crystal; space group; method; result
HoPt2; Fd-3m; r²SCAN; "absorption of a small sphere in water (400 to 700 nm) 10 μm²/μm³; absorption of a small sphere in water (700 to 1350 nm) 5.6 μm²/μm³"
triclinic AuPaCl6; P-1; r²SCAN+rVV10; calculated least direct gap with spin-orbit coupling 1.76 eV
monoclinic CsFeF3; C2/c; r²SCAN+U; elastic constant (C46) 2.8 GPa
cubic Ga4AsP3; P-43m; r²SCAN; bulk modulus 84 GPa
hexagonal YCo4Si; P-6m2; r²SCAN; "interband ε2 (0.5 eV) 68; interband ε2 (0.75 eV) 49; interband ε2 (1 eV) 40; interband ε2 (1.25 eV) 40; interband ε2 (1.5 eV) 28; interband ε2 (2 eV) 22"
trigonal Cs2NaCrH6; P-3m1; r²SCAN; "electron density of states mass 2.0 m_e; effective density of conduction states at 300 K 7.1e+19 per cm³; distance to the next conduction band of its spin 0.22 eV; hole density of states mass 31 m_e; effective density of valence states at 300 K 4.4e+21 per cm³; distance to the next valence band of its spin 0.00 eV"
rhombohedral Tl3Bi3US8; R-3m; r²SCAN+rVV10; "calculated least direct gap 0.57 eV; calculated band gap with spin-orbit coupling 0.13 eV"
orthorhombic BaNiSn2; Cmmm; r²SCAN; "width of hyperbolic range 0.00 eV; mean interband ε2 from 800 to 2500 nm 21"